When a random alloy of Fe0.254Pt0.746 [Fm-3m] is calculated with r2SCAN, the average magnitude of the local Pt spin moment (atomic spheres) is 0.35 Bohr magnetons and the average magnitude of the local Fe spin moment (atomic spheres) is 3.41 Bohr magnetons.

We ran r2SCAN+rVV10 on a random alloy of ZrxMo1−xS2 (x = 0.857) [No. 164] and found that its average magnitude of the local Mo spin moment (atomic spheres) is 0.81 Bohr magnetons.

We ran r2SCAN on a random alloy of TixIr1−xO2 (x = 0.625) [No. 61] and found that its average magnitude of the local Ir spin moment (atomic spheres) is 0.19 Bohr magnetons.

When a random alloy of MnxRh1−xSn2 (x = 0.75) [No. 140] is calculated with r2SCAN, the average magnitude of the local Mn spin moment (atomic spheres) is 3.60 Bohr magnetons and the average magnitude of the local Rh spin moment (atomic spheres) is 0.13 Bohr magnetons.

When a random alloy of MnxPd1−xNiAs (x = 0.5) [No. 189] is calculated with r2SCAN, the average magnitude of the local Mn spin moment (atomic spheres) is 3.72 Bohr magnetons and the average magnitude of the local Ni spin moment (atomic spheres) is 0.07 Bohr magnetons.

We ran r2SCAN+U on a random alloy of NixMg1−xMoO4 (x = 0.375) [No. 13] and found that its average magnitude of the local Ni spin moment (atomic spheres) is 1.69 Bohr magnetons.

We ran r2SCAN+U on a random alloy of (FexGa1−x)2O3 (x = 0.625) [No. 167] and found that its average magnitude of the local Fe spin moment (atomic spheres) is 3.91 Bohr magnetons and its average magnitude of the local O spin moment (atomic spheres) is 0.08 Bohr magnetons.

When a random alloy of Sr2V0.875Ti0.125O4 [I4/mmm] is calculated with r2SCAN+U, the average magnitude of the local V spin moment (atomic spheres) is 0.77 Bohr magnetons.

We ran r2SCAN+U on a random alloy of (VxIn1−x)2O3 (x = 0.625) [No. 15] and found that its average magnitude of the local V spin moment (atomic spheres) is 1.50 Bohr magnetons.

When a random alloy of Ni2.25Fe0.75Ge [No. 221] is calculated with r2SCAN, the average magnitude of the local Ni spin moment (atomic spheres) is 0.13 Bohr magnetons, the average magnitude of the local Fe spin moment (atomic spheres) is 2.71 Bohr magnetons and the average magnitude of the local Ge spin moment (atomic spheres) is 0.05 Bohr magnetons.

We ran r2SCAN on a random alloy of CaSnxRh1−xO3 (x = 0.25) [No. 62] and found that its average magnitude of the local Rh spin moment (atomic spheres) is 0.50 Bohr magnetons and its average magnitude of the local O spin moment (atomic spheres) is 0.09 Bohr magnetons.

We ran r2SCAN+rVV10 on a random alloy of (BixRu1−x)2Te3 (x = 0.875) [No. 166] and found that its average magnitude of the local Ru spin moment (atomic spheres) is 0.22 Bohr magnetons.